DFT results

| Compound | Symmetry | Theory | Result |
|---|---|---|---|
| KNaHgS2 | #67 | r²SCAN+rVV10 | theoretical least direct gap 2.47 eV; theoretical band gap with spin-orbit coupling 2.44 eV |
| SrV13O18 | #1 | HSE06 | theoretical least direct gap 1.57 eV |